{"compound": "Cu3Au-type VIr3", "system": "copper-for-vanadium substitution (Cu_V), 1 in every 8 substituted", "method": "HSE06", "remark": "doubtful: it includes the strain energy of another functional's geometry", "substitution energy [eV]": 2.78}
{"compound": "Ag2HgGeS4", "space_group": "I-42m, #121", "system": "oxygen-for-sulfur substitution (O_S), 1 in every 16 substituted", "method": "r2SCAN+rVV10", "substitution energy [eV]": -0.77}
{"compound": "La4AlSn3", "space_group": "Pmm2", "system": "Ge substituting for Al, 1 in 4", "method": "PBEsol", "substitution energy [eV]": -0.94}
{"compound": "indium gallium aluminum phosphide (InGaAl2P4)", "space_group": "I-42m, #121", "system": "zinc-for-aluminum substitution (Zn_Al), 1 in every 16 substituted", "method": "PBEsol", "substitution energy [eV]": 1.43}
{"compound": "calcium iron antimonide (CaFe4Sb12)", "space_group": "Im-3, #204", "system": "silicon-for-antimony substitution (Si_Sb), 1 in every 24 substituted", "method": "PET-OMat-S (machine-learned potential)", "substitution energy [eV]": 0.73}
{"compound": "ytterbium indium germanide (Yb2InGe2)", "space_group": "P4/mbm, #127", "system": "cadmium-for-indium substitution (Cd_In), 1 in every 6 substituted", "method": "MACE-MPA-0 (machine-learned potential)", "substitution energy [eV]": -0.03}
{"compound": "intermetallic Mo5Ag2", "space_group": "I4/mmm, #139", "system": "copper-for-silver substitution (Cu_Ag), 1 in every 10 substituted", "method": "r²SCAN", "substitution energy [eV]": -0.33}
{"compound": "Fe3Al2Si3", "space_group": "P-1", "system": "Ta substituting for Al (13-fold site), 1 in 8", "method": "r2SCAN+rVV10", "remark": "doubtful: it includes the strain energy of another functional's geometry", "substitution energy [eV]": 1.43}
{"compound": "hexagonal VB2", "system": "ruthenium-for-vanadium substitution (Ru_V), 1 in every 8 substituted", "method": "PET-OMat-S (machine-learned potential)", "substitution energy [eV]": 2.90}
{"compound": "intermetallic Hf4AuZn3", "space_group": "Pmm2, #25", "system": "titanium-for-hafnium substitution (Ti_Hf) (next to 2 Au, 6 Hf and 5 Zn), 1 in every 16 substituted", "method": "PBEsol", "substitution energy [eV]": 0.17}
{"compound": "Sr2PdNi3Ge4", "space_group": "C222", "system": "As substituting for Ge (site 1 of 3), 1 in 12", "method": "rev-vdW-DF2", "remark": "doubtful: it includes the strain energy of another functional's geometry", "substitution energy [eV]": -0.29}
{"compound": "hexagonal BaFeO3", "system": "calcium-for-barium substitution (Ca_Ba) (site 2 of 2), 1 in every 6 substituted", "method": "r²SCAN", "substitution energy [eV]": 0.51}
{"compound": "barium zinc oxide (Ba2ZnO3)", "space_group": "C2/c, #15", "system": "phosphorus-for-oxygen substitution (P_O) (site 3 of 4), 1 in every 12 substituted", "method": "PBEsol", "substitution energy [eV]": 5.11}
{"compound": "IrInO4", "space_group": "P21/c", "system": "Cl substituting for O (next to 2 In and 1 Ir), 1 in 16", "method": "PBEsol", "substitution energy [eV]": 1.93}
{"compound": "AuSb3Se3", "space_group": "P21/m, #11", "system": "tin-for-antimony substitution (Sn_Sb) (next to 2 Au and 3 Se), 1 in every 12 substituted", "method": "HSE06", "substitution energy [eV]": -0.28}
{"compound": "barium ruthenium oxide (Ba2Ru7O18)", "space_group": "P-1, #2", "system": "manganese-for-ruthenium substitution (Mn_Ru) (site 3 of 4), 1 in every 7 substituted", "method": "PBEsol", "remark": "doubtful", "substitution energy [eV]": -1.60}